- Cr$_{2}$Ti$_{4}$SiC$_{5}$ (space group P6$_{3}$/mmc): r²SCAN volume per atom 10.5 Å³ per atom
- HgCdZn2Te4 (space group I-42m): r2SCAN+rVV10 volume per atom 31.2 Å³ per atom
- HfNi$_{2}$O$_{5}$ (space group P1): r2SCAN+U volume per atom 10.5 Å³ per atom
- CaGe$_{2}$Br$_{6}$ (space group P$\bar{3}$1m): r²SCAN volume per atom 30.8 Å³ per atom